AgScPaS₄ [No. 74] | r²SCAN | m*_DOS (electrons) 0.48 m0 | effective conduction band density of states (300 K) 8.3e+18 cm⁻³ | E(next same-spin CB) − E(lowest CB) 0.05 eV | density of states effective mass of holes 20 m0 | Nv at 300 K 2.3e+21 cm⁻³ | VB1–VB2 splitting in the spin channel of the VBM 0.00 eV
C₁₆H₂₄N₆O₂₂ [No. 2] | r2SCAN+rVV10 | m*_DOS (electrons) 18 m0 | effective conduction band density of states (300 K) 1.8e+21 cm⁻³ | energy difference between the first and second conduction bands 0.18 eV | valence-band hole effective mass 9.9 m0 | density of states effective mass of holes 11 m0 | Nv at 300 K 8.7e+20 cm⁻³
InNb₃(PO₄)₆ [No. 146] | r²SCAN | m*_DOS (electrons) 8.5 m0 | effective conduction band density of states (300 K) 6.2e+20 cm⁻³ | energy difference between the first and second conduction bands 0.00 eV | valence-band hole effective mass 11 m0 | density of states effective mass of holes 14 m0 | Nv at 300 K 1.3e+21 cm⁻³
SrCaCuO2Cl2 [I4mm] | r²SCAN | m*_DOS (electrons) 2.6 m0 | effective conduction band density of states (300 K) 1.1e+20 cm⁻³ | E(next same-spin CB) − E(lowest CB) 3.67 eV | valence-band hole effective mass 0.58 m0 | density of states effective mass of holes 2.5 m0 | Nv at 300 K 9.8e+19 cm⁻³
MgHfCl6 [P-31c] | r2SCAN+rVV10 | m*_DOS (electrons) 11 m0 | effective conduction band density of states (300 K) 9.2e+20 cm⁻³ | energy difference between the first and second conduction bands 0.00 eV | valence-band hole effective mass 2.2 m0 | density of states effective mass of holes 4.7 m0 | Nv at 300 K 2.5e+20 cm⁻³
RbLaCo2Cl8 [R-3] | r2SCAN+U+rVV10 | m*_DOS (electrons) 25 m0 | effective conduction band density of states (300 K) 3.2e+21 cm⁻³ | E(next same-spin CB) − E(lowest CB) 0.19 eV | valence-band hole effective mass 7.9 m0 | density of states effective mass of holes 11 m0 | Nv at 300 K 9.3e+20 cm⁻³
yttrium dioxycarbonate [No. 63] | r²SCAN | m*_DOS (electrons) 1.9 m0 | effective conduction band density of states (300 K) 6.8e+19 cm⁻³ | energy difference between the first and second conduction bands 0.00 eV | valence-band hole effective mass 1.7 m0 | density of states effective mass of holes 2.9 m0 | Nv at 300 K 1.3e+20 cm⁻³
TiICl₂ [No. 38] | r2SCAN+U+rVV10 | m*_DOS (electrons) 16 m0 | effective conduction band density of states (300 K) 1.5e+21 cm⁻³ | E(next same-spin CB) − E(lowest CB) 0.00 eV | valence-band hole effective mass 3.1 m0 | density of states effective mass of holes 6.6 m0 | Nv at 300 K 4.2e+20 cm⁻³
RbPdIO6 [P312] | r²SCAN | m*_DOS (electrons) 6.5 m0 | effective conduction band density of states (300 K) 4.1e+20 cm⁻³ | energy difference between the first and second conduction bands 0.42 eV | valence-band hole effective mass 6.7 m0 | density of states effective mass of holes 9.9 m0 | Nv at 300 K 7.8e+20 cm⁻³
Cs4HoY3Se8 [R-3m] | r2SCAN+rVV10 | m*_DOS (electrons) 1.1 m0 | effective conduction band density of states (300 K) 2.9e+19 cm⁻³ | energy difference between the first and second conduction bands 0.00 eV | valence-band hole effective mass 0.75 m0 | density of states effective mass of holes 1.5 m0 | Nv at 300 K 4.8e+19 cm⁻³
Sr₃MgCoO₆ [No. 15] | r2SCAN+U | m*_DOS (electrons) 7.2 m0 | effective conduction band density of states (300 K) 4.8e+20 cm⁻³ | E(next same-spin CB) − E(lowest CB) 0.00 eV | separation between the spin-up and spin-down conduction band minima 0.27 eV | valence-band hole effective mass 5.0 m0 | density of states effective mass of holes 3.6 m0
CuZn2WO6 [P21/c] | r²SCAN | m*_DOS (electrons) 9.6 m0 | effective conduction band density of states (300 K) 7.5e+20 cm⁻³ | E(next same-spin CB) − E(lowest CB) 0.00 eV | valence-band hole effective mass 9.2 m0 | density of states effective mass of holes 13 m0 | Nv at 300 K 1.2e+21 cm⁻³